Calculated properties

According to r²SCAN+rVV10, a gallium dopant on an aluminum site in Heusler AlRu2Ti (space group Fm-3m) (1 out of 8) (remark: doubtful: it includes the strain energy of another functional's geometry) has a substitution energy of 0.5 eV.
At the r²SCAN level, an iron dopant on a nickel site in orthorhombic NiTiSi2 (space group Pmmm) (1 out of 8) shows a substitution energy of 0.9 eV.
At the WC level, La substituting for Y in rock-salt YSb (space group Fm-3m) (1 in 16) (remark: doubtful: it includes the strain energy of another functional's geometry) shows a substitution energy of 0.1 eV.
At the r²SCAN level, Cd substituting for In (next to 3 P and 1 Sb) in In4Al4P4Sb3As (space group R3m) (1 in 8) (remark: doubtful: it includes the strain energy of another functional's geometry) shows a substitution energy of 0.9 eV.
At the PW91 level, a silicon dopant on a boron site in calcite-type indium orthoborate (1 out of 8) (remark: doubtful: it includes the strain energy of another functional's geometry) shows a substitution energy of 2.2 eV.
At the MS2 level, P substituting for Se in HfSe2 (space group P-3m1) (under -0.75% of biaxial strain in the (0001) plane, 1 in 18) (remark: doubtful: it includes the strain energy of another functional's geometry) shows a substitution energy of 2.0 eV.
At the PBEsol+D3 level, a silicon dopant on an arsenic site (site 2 of 3) in rhombohedral Ga4As3Sb (space group R3m) (1 out of 12) (remark: doubtful: it includes the strain energy of another functional's geometry) shows a substitution energy of 1.1 eV.
According to PBE+D3, F substituting for O in MgZnO2 (space group R-3m) (1 in 14) (remark: doubtful: it includes the strain energy of another functional's geometry) has a substitution energy of 1.1 eV.
According to PBEsol, an aluminum dopant on a silicon site in orthorhombic GeSiO4 (space group Cmmm) (1 out of 8) (remark: doubtful: it includes the strain energy of another functional's geometry) has a substitution energy of 0.9 eV.
At the MACE-MPA-0 (machine-learned potential) level, a phosphorus dopant on a sulfur site (next to 3 Ta) in trigonal TaMoS2Se2 (space group P3m1) (1 out of 8) (remark: doubtful: it includes the strain energy of another functional's geometry) shows a substitution energy of 1.5 eV.
At the SCAN level, a tellurium dopant on a selenium site (next to 1 Hg and 3 Mg) in rhombohedral HgMgSe2 (space group R3m) (1 out of 14) (remark: doubtful: it includes the strain energy of another functional's geometry) shows a substitution energy of 0.7 eV.
At the PBE+D3(BJ) level, a vanadium dopant on a hafnium site in trigonal ZrHfS3Te (space group P3m1) (1 out of 4) shows a substitution energy of 3.1 eV.
According to PET-OMat-S (machine-learned potential), a zirconium dopant on a titanium site in cubic TiHf3N4 (space group Pm-3m) (1 out of 4) has a substitution energy of -0.1 eV.
According to PBEsol, a bismuth dopant on a germanium site (next to 4 Ge) in trigonal SnGe (space group P3m1) (1 out of 12) (remark: doubtful: it includes the strain energy of another functional's geometry) has a substitution energy of 0.4 eV.
At the PBEsol level, a boron dopant on a silicon site (site 3 of 5) in trigonal Ge3Si5 (space group P3m1) (1 out of 20) shows a substitution energy of 0.8 eV.
According to LAK, P substituting for Te in SnGeSTe (space group R3m) (1 in 7) (remark: doubtful: it includes the strain energy of another functional's geometry) has a substitution energy of 0.6 eV.
According to RPBE, an indium dopant on a cadmium site in rhombohedral HgCdSeTe (space group R3m) (1 out of 7) (remark: doubtful: it includes the strain energy of another functional's geometry) has a substitution energy of 0.3 eV.
According to RPBE, a barium dopant on a potassium site in cubic potassium chloride (space group Pm-3m) (1 out of 16) (remark: doubtful: it includes the strain energy of another functional's geometry) has a substitution energy of 1.4 eV.
According to SCAN, an yttrium dopant on a calcium site in tetragonal calcium lanthanum sulfide (space group I-42d) (1 out of 4) (remark: doubtful: it includes the strain energy of another functional's geometry) has a substitution energy of 0.6 eV.
According to PBEsol, Ga substituting for Si (site 1 of 2) in HfSiC2 (space group P3m1) (1 in 18) has a substitution energy of 1.8 eV.
At the LDA level, P substituting for Se (6-fold site) in Bi2Se (space group P-3m1) (1 in 12) shows a substitution energy of 1.4 eV.
At the r²SCAN level, Ga substituting for As in Ni2Zn2SbAs (space group P4mm) (1 in 4) (remark: doubtful: it includes the strain energy of another functional's geometry) shows a substitution energy of -0.4 eV.
According to PBE+D3, Se substituting for N in Ca4In2N (space group I41/amd) (1 in 4) (remark: doubtful: it includes the strain energy of another functional's geometry) has a substitution energy of -0.3 eV.
At the r²SCAN+D3(BJ) level, Au substituting for Mg in MgZnCl4 (space group P-4m2) (1 in 4) shows a substitution energy of 6.0 eV.